First-principles data

We ran r2SCAN+rVV10 on RbSiH (P21/m, no. 11) and found that its n(Rb 4p) per atom summed over filled states is 6.0, its VBM-referenced center of mass of the occupied Rb 4p partial DOS is -12.35 eV, its n(Si 3p) per atom summed over filled states is 3.1, its VBM-referenced center of mass of the occupied Si 3p partial DOS is -2.57 eV, its n(H 1s) per atom summed over filled states is 1.1 and its VBM-referenced center of mass of the occupied H 1s partial DOS is -5.53 eV.

We ran r²SCAN on BiZnMg3 (P21/m, no. 11) and found that its elastic modulus c11 is 61.0 GPa, its elastic modulus c12 is 27.1 GPa, its elastic modulus c13 is 39.8 GPa, its elastic modulus c22 is 88.0 GPa, its elastic modulus c23 is 19.2 GPa and its elastic modulus c33 is 64.6 GPa.

When TiTaCrIr (F-43m) is calculated with r²SCAN, the calculated electronic band gap is 0.00 eV.

We ran r²SCAN on Ga3Pt4Ca2Sb (P-4m2, no. 115) (remark: elastically unstable) and found that its elastic modulus c11 is 122 GPa, its elastic modulus c12 is 73.9 GPa, its elastic modulus c13 is 117 GPa, its elastic modulus c33 is 146 GPa, its elastic modulus c44 is 27.0 GPa and its elastic modulus c66 is -15.1 GPa.

We ran r²SCAN on Sc5Mo2 (I4/mmm) and found that its distance between nearest molybdenum atoms is 2.67 Å, its nearest-neighbour Sc–Mo distance is 2.90 Å and its distance between nearest scandium atoms is 3.23 Å.

We ran r2SCAN+rVV10 shifted to the HSE06 gap on AuCl5 (Cmcm, no. 63) and found that its calculated offset of the absorption onset above the band gap is 0.49 eV, its photon energy hν at the 10 per micron onset of direct absorption is 3.08 eV, its direct optical absorption coefficient α at λ = 589 nm is 0.58 per μm and its ideal solar conversion efficiency of a 0.5 micron thick PV cell without phonon-assisted absorption is 15.6 %.

When Sn2RhCa8 (C2/m, no. 12) is calculated with r²SCAN, the plasma frequency ω_p is 1.76 eV, the rms band velocity at the Fermi level is 2.73 ×10⁵ m/s, the ρλ is 49.6 ×10⁻¹⁶ Ω m², the minimum plasma frequency is 1.19 eV, the largest principal value of ω_p is 2.18 eV and the resistivity–mean free path product along the best axis is 38.2 ×10⁻¹⁶ Ω m².

When Sc4MgSe5 (I4/m, no. 87) is calculated with r²SCAN, the plasma frequency ω_p is 3.97 eV, the rms band velocity at the Fermi level is 4.75 ×10⁵ m/s, the ρλ is 16.1 ×10⁻¹⁶ Ω m², the minimum plasma frequency is 3.44 eV, the largest principal value of ω_p is 4.86 eV and the resistivity–mean free path product along the best axis is 12.1 ×10⁻¹⁶ Ω m².

When RuTlCsF6 (Imm2, no. 44) is calculated with r²SCAN, the EFG V_zz (Tl) is -7.33 ×10²¹ V/m², the η_Q(Tl) is 0.82, the EFG V_zz (Ru) is 21.5 ×10²¹ V/m², the η_Q(Ru) is 0.09, the absolute value of eQV_zz/h at the ruthenium nucleus is 239 MHz and the highest nuclear quadrupole resonance frequency of ruthenium is 71.6 MHz.

When Mg6AgIn2 (C2/m) is calculated with r²SCAN, the nearest-neighbour Mg–Ag distance is 3.00 Å and the nearest-neighbour Mg–In distance is 3.03 Å.

We ran r2SCAN+U on NbCoRa2O6 (I4/mmm, no. 139) and found that its largest sphere-integrated spin magnetic moment is 2.93 μ_B.

We ran r²SCAN on Zn3Co4Mn2 (P-3m1, no. 164) and found that its J_s is 1.29 T and its spin polarization P at the Fermi energy is -50 %.

When AlNaGe (P4/nmm, no. 129) is calculated with r²SCAN, the partial DOS of Al 3p states at E_F per eV and Al atom is 0.017, the partial DOS of Ge 4s states at E_F per eV and Ge atom is 0.001 and the partial DOS of Ge 4p states at E_F per eV and Ge atom is 0.21.

We ran r2SCAN+rVV10 on C8H5ClN2O6 (P-1, no. 2) and found that its valence-band separation E_v1 − E_v2 is 0.00 eV.

When AgPd2Fe (P4/mmm, no. 123) is calculated with r²SCAN, the average interband ε₂ between 800 and 2500 nm is 28.

We ran r²SCAN on Zn15Pt2Ca2 (R-3m, no. 166) and found that its EFG V_zz (Ca) is -1.03 ×10²¹ V/m², its η_Q(Ca) is 0.00, its absolute value of eQV_zz/h at the calcium nucleus is 1.01 MHz and its highest nuclear quadrupole resonance frequency of calcium is 0.217 MHz.